Computed values

HSE12s run on P₂RuSc₆ [P31m], Ti on the Sc site (Ti_Sc) (11-fold site), 1 of 18 replaced finished: density of states within about 0.4 eV of the Fermi level = 0.588 states/eV per atom
hybrid DFT (HSE06) run on AsGaPt₅ [P4/mmm], neutral Pt on the As site (Pt_As), supercell of 28 atoms finished: density of states within about 0.4 eV of the Fermi level = 0.392 states/eV per atom
optB88-vdW run on La₃O₃Sn [P-1], Se on the O site (Se_O) (site 3 of 3), 1 of 12 replaced (remark: doubtful) finished: density of states within about 0.4 eV of the Fermi level = 0.239 states/eV per atom
DFT (r2SCAN) run on LiWF6 [Fm-3m], Mg substituting for Li, 1 in 4 (remark: doubtful: the average over energy may be far from the value at the Fermi level itself, and can even change the other way) finished: density of states within about 0.4 eV of the Fermi level = 0.917 states/eV per atom
DFT (PBEsol) run on Au₂GeSb [R-3m], neutral vacancy on the Sb sublattice (V_Sb), supercell of 28 atoms (remark: doubtful: the cell's symmetry or starting geometry may have kept it from a lower structure) finished: density of states within about 0.4 eV of the Fermi level = 0.495 states/eV per atom
N12 run on MgHf3Pd12 [P4/mmm], Zn substituting for Pd (site 1 of 5), 1 in 24 (remark: doubtful) finished: density of states within about 0.4 eV of the Fermi level = 0.129 states/eV per atom
mBEEF run on Pb2CdSnTe4 [P4mm], neutral Sn-on-Pb antisite (site 2 of 2), 32-atom cell finished: density of states within about 0.4 eV of the Fermi level = 0.133 states/eV per atom
TM run on platinum dibismuthide [P-3m1] finished: density of states within about 0.4 eV of the Fermi level = 0.562 states/eV per atom